According to DD-PBE0 on HSE06 geometries, hafnium incorporated on the aluminum sublattice complexed with silicon incorporated on the aluminum sublattice in wurtzite aluminum nitride [P6$_3$mc, hexagonal] (charge +1, spin 1/2, about C1 symmetry, nucleus: Al with 4 N at 1.87 to 1.95 Å, 3.26 Å from the atom with the most spin) (remark: sensitive to the k-mesh; rough, as it's sensitive to the k-mesh; the isotropic part lacks core polarization) has an isotropic ²⁷Al hyperfine coupling a of 13.7 MHz and an axial ²⁷Al hyperfine coupling b (A∥ = a + 2b) of 1.25 MHz.